Calculated properties

Within r²SCAN, an In atom (bonded to 5 O; 2.68 Å from the defect) at interstitial H (charge -1; as H on metal; nearest metals In at 1.9 Å, In at 2.2 Å, In at 2.7 Å, In at 2.8 Å and Ga at 2.9 Å) in amorphous mixed oxide of indium, gallium and zinc in the atomic proportions 3:2:1 (remark: not checked against measurements; a learned potential made the glass; usually not the lowest form at this charge; without the cell's charged background, about 0.2 eV higher per unit of positive charge; with the core hole its sign may differ) is found to have a ΔEB(In 1s, initial state) with respect to the pristine-film In average of 0.62 eV and an initial-state In 1s core-level binding energy shift relative to the same atom in the defect-free structure of 0.21 eV.